| crystal | space group | functional | remark | result |
|---|---|---|---|---|
| orthorhombic Ba<sub>2</sub>NiAlN<sub>3</sub> | Pmc2<sub>1</sub>, No. 26 | r2SCAN meta-GGA | - | maximum local magnetic moment 1.01 μB; saturation magnetization 0.00 T; energy advantage of parallel spin alignment over the best alternative arrangement -61 meV per magnetic atom |
| kesterite Cu2ZnGeS4 | I-4 | r2SCAN meta-GGA | - | volume per atom 18.5 Å³ per atom |
| orthorhombic RbHg<sub>2</sub>Cd<sub>2</sub>As<sub>3</sub> | Pmmm, No. 47 | r2SCAN+rVV10 | - | formation energy -0.18 eV atom⁻¹ |
| rhombohedral MgGa<sub>2</sub>As<sub>2</sub> | R-3m, No. 166 | r2SCAN+rVV10 | - | volumetric mass density 4.97 g/cc; formation energy with respect to competing phases 75 meV atom⁻¹; cohesive energy per atom 3.22 eV atom⁻¹; D(E<sub>F</sub>) 0.06 per eV per atom |
| monoclinic Lu<sub>2</sub>HgSiO<sub>6</sub> | P2<sub>1</sub>/c, No. 14 | r2SCAN+rVV10 | - | volumetric mass density 8.75 g/cc; formation energy with respect to competing phases 17 meV atom⁻¹; cohesive energy per atom 6.19 eV atom⁻¹ |
| monoclinic Sr<sub>2</sub>Pd<sub>2</sub>O<sub>5</sub> | P2<sub>1</sub>/m, No. 11 | r2SCAN meta-GGA | - | magnetic moment per atom 0.00 μB/atom |
| Mn4CN | I-4m2 | optB86b-vdW | - | magnetic moment per atom 0.00 μB/atom |
| Ru2BeO | P3m1 | r2SCAN meta-GGA | - | volume per atom 10.4 Å³ per atom |
| hexagonal SrMo<sub>6</sub>Se<sub>6</sub> | P-6, No. 174 | r2SCAN+rVV10 | - | volume per atom 22.4 Å³ per atom |
| orthorhombic Ti<sub>3</sub>VO<sub>8</sub> | C222, No. 21 | r2SCAN+U | the magnetic order is undecided | magnetic moment per atom 0.08 μB/atom |
| tetragonal W<sub>7</sub>Ge | P4/mmm, No. 123 | r2SCAN meta-GGA | - | volumetric mass density 18.01 g/cc; cohesive energy per atom 7.30 eV atom⁻¹; D(E<sub>F</sub>) 0.508 per eV per atom |
| calcite-type AlBO3 | R-3c | r2SCAN meta-GGA | - | volumetric mass density 3.61 g/cc; formation energy with respect to competing phases 2 meV atom⁻¹; cohesive energy per atom 6.60 eV atom⁻¹ |